When a pair made of the oxygen vacancy and the hafnium vacancy in hafnium oxide (HfO2) (Pca21, No. 29) (charge -3, spin 1/2, on the O site with 3 Hf at a mean 2.10 Å, about C1 symmetry, nucleus: Hf with 6 O at 2.01 to 2.24 Å, 3.5 Å from the atom with the most spin) is calculated with r²SCAN on HSE06 geometries (remark: hardly checked against measurements for such a metal; the electron may be partly the host's own; the orbital term is left out, and may be large; the isotropic part lacks core polarization), the ¹⁷⁷Hf Fermi contact hyperfine interaction is 151 MHz and the axial hyperfine constant b of hafnium-177 with A∥ = a + 2b is 12.0 MHz.